DFT results

formula; space group; system; method; remark; result
elementary step CH3NC* + O* → CH2NC* + OH* on Ru(0001); -; -; RPBE//rev-vdW-DF2; -; E_TS − E_IS, with the reactants adsorbed separately as the initial state 1.45 eV
SiH2CH3* → SiHCH3* + H* on the Si-terminated CoSi2(111) surface; -; -; rev-vdW-DF2; not checked against measurements; reaction energy with each species adsorbed separately -0.38 eV
ferroelectric orthorhombic (Pca2_1) HfO2 with 4.69% uncompensated oxygen vacancies (per O site); -; zero stress, Hf32O61 supercell, homogeneous switching with the polar and spacer layers exchanging roles; GGA-PBEsol; not checked against measurements; "ΔE_sw (switching barrier) 75.5 meV per formula unit; E_reversed − E_initial (dopants fixed in place) 19.1 meV per formula unit; ½ΔP on switching, c-axis component 55.6 μC/cm²"
clean (110) facet of Mo; -; "reaction MoOCl4 → MoOCl3* + Cl* at a full inhibitor layer of acetylacetone (enol) (bound by Hacac → C5H7O2* + ½ H2; 3.3 per nm²), surface cell area 1.54 nm², p = 10 Pa"; transition-state theory on r²SCAN+rVV10; "not checked against measurements; a product has no bond to the surface, and might desorb; an unconfirmed saddle; each molecule is taken to wait as the bound ion; the adsorbed precursor is ionized, so this holds only at about one per cell; the product can fall back, so it assumes a further step that takes 1 s; with estimated vibrations"; "log10 of the site-normalized net reaction rate in s⁻¹ at 250 °C, with competing channels neglected -4.5; log10 of the site-normalized net reaction rate in s⁻¹ at 400 °C, with competing channels neglected -3.8; log10 of the site-normalized net reaction rate in s⁻¹ at 550 °C, with competing channels neglected -3.8"
SrTiO3 perovskite; -; (110) film clamped to the lattice of SrRuO3, space group Cc, pseudocubic axes a ≤ b; GGA-PBEsol; "not checked against measurements; functionals disagree on how polar it is; the cell is polar, so this may be a frozen ferroelectric's response; omits the quantum motion that keeps real SrTiO3 non-polar"; formal-charge ionic polarization 14.3 μC/cm²
t-phase Hf0.5Zr0.5O2 (P42/nmc) with 18.8% Tm (cation-site basis) and 4.69% compensating O vacancies (O-site basis); -; zero stress, one Hf13Zr13Tm6O61 special quasirandom structure (SQS); LDA; "not checked against measurements; nearer to cubic than to tetragonal"; mean electronic dielectric constant 5.18
solid Al2(dmae)2(Me)4; -; molecular crystal, space group Pccn, 4 formula units per primitive cell, hypothetical packing copied from the In analogue; rev-vdW-DF2; -; "ρ 1.135 g cm⁻³; shortest cell axis length 10.106 Å; second-shortest cell length 11.410 Å; largest of the lattice parameters a, b and c 14.743 Å; frequency of the lowest optical mode at the Γ point 27 cm-1"
Si(100)-(2×1), with one OH and one H on each dimer, and every OH on the same side of the row; -; reaction O-H* + AlCl3 → O-AlCl2* + HCl (first ligand exchange), 1.18 nm² cell; HSE06-D3(BJ)//r²SCAN+rVV10; not checked against measurements; "adsorption energy E_ads of the reactant (negative = exothermic) -2.06 eV; ΔE_rxn (separated reactants → separated products) -1.14 eV; reaction energy ΔE_r before product desorption, referenced to the separated reactants -1.65 eV; ΔE_des (gaseous product) 0.51 eV"
CuAu-ordered GaAlAs2; P-4m2; Au on Al's site, an ordered alloy; DD-RSH-CAM; -; "0–0 transition energy for hole capture starting from charge state -2 1.03 eV; reorganization energy for hole capture by the q = -2 defect 0.13 eV; mean phonon energy of the q → q + 1 hole-capture transition with q = -2 31 meV; Huang–Rhys factor S (lower bound, hole capture, q = -2) 4.0; classical barrier for nonradiative hole capture in charge state -2 1.59 eV; E_em (radiative h⁺ capture, initial charge -2) 0.90 eV"
Pd2Si; P-62m; (10-11) surface, outer planes as cut: Si/PdSi/Si/Pd at depths of 0.0/0.5/1.0/1.2 Å; rev-vdW-DF2; not checked against measurements; "surface energy γ (at mid-range chemical potentials) 1.66 J/m^2; surface energy γ (Si-poor limit) 1.95 J/m^2; surface energy γ (Si-rich limit) 1.36 J/m^2"
NH3* on rutile SnO2(110) fluorinated with 4.7 on-top and 4.7 bridging F per nm²; -; undissociated, 0.78 molecules/nm²; rev-vdW-DF2//r²SCAN+rVV10; "not checked against measurements; depends on the slab's thickness"; electronic adsorption energy ΔE_ads, exothermic negative -1.08 eV
HfO2/GaN(0001) interface; -; "O atom (bonded to 1 Ga at 1.83 Å and 1 Hf at 1.94 Å with an angle of 161°; 1.0 Å into the amorphous HfO2 from the interface at the Ga face (0001) of GaN) in a stack"; PBEsol ΔSCF on HSE06 geometries; "atoms' shifts narrowly missed their lab check; one small model of the interface"; "E_B − ⟨E_B⟩ for O 1s (average taken inside the amorphous HfO2) -0.62 eV; initial-state O 1s core-level shift with respect to the average line position inside the a-HfO2 -0.49 eV; O 1s final-state shift vs. the mean BE inside the a-HfO2 layer -0.13 eV"
interstitial O2 molecule in amorphous In-Ga-Zn oxide (In:Ga:Zn = 4:1:1); -; n-type limit with E_F at the CBM, vs. O2 gas; HSE; "a learned potential made the glass; not checked against measurements, and a related check on crystals missed; without dispersion"; "σ(E_f) across void-adjacent sites for q = 0 0.31 eV; σ(E_f) across void-adjacent sites for q = -1 0.35 eV; σ(E_f) across void-adjacent sites for q = -2 0.30 eV"
Mg-substituted wurtzite ZnO (33.3% cation-site substitution); -; (0001) film, ε_xx = ε_yy = -3%, single SQS cell (Zn32Mg16O48), lowest unconstrained switching pathway found, 48 f.u. switched; r²SCAN+rVV10; -; "V‡ per cation site 23.31 Å³; c/a ratio in the transition-state geometry 1.736; calculated energy gap (at the transition state) 1.90 eV"
gas-phase dissociative ionization e⁻ + MeNHNH2 → CH3NHNH⁺ + H + 2 e⁻; -; parent molecule: methylhydrazine; ωB97M-V//ωB97X-D3(BJ); -; thermochemical threshold at 0 K 10.38 eV
parallel bilayer of GaSe-type AlTe on InSe midway between AbbA BccB and AbbA CaaC stacking; -; sites labeled bottom to top, uppercase for anions and lowercase for cations, strained to the same lattice parameter; rev-vdW-DF2; not checked against measurements; potential step (top vacuum minus bottom vacuum) 163.7 mV